Computed values

Q: What does transition-state theory on r²SCAN on r²SCAN+rVV10 geometries give for one Kr atom in bond-switching model of amorphous SiO2 at normal density (remark: the same calculation in r2SCAN+rVV10 missed its lab check on average over such films; the glass is a bond-switching model; uncertain by an order of magnitude or more; this model of silica is too open, and so too permeable)?
A: The log10 P (P in mol m⁻¹ s⁻¹ Pa⁻¹, dilute gas, 25 °C, median of 5 cells) is -45.1, the log10 P (P in mol m⁻¹ s⁻¹ Pa⁻¹, dilute gas, 200 °C, median of 5 cells) is -33.8, the log10 P (P in mol m⁻¹ s⁻¹ Pa⁻¹, dilute gas, 400 °C, median of 5 cells) is -28.1 and the log10 P (P in mol m⁻¹ s⁻¹ Pa⁻¹, dilute gas, 900 °C, median of 5 cells) is -22.2.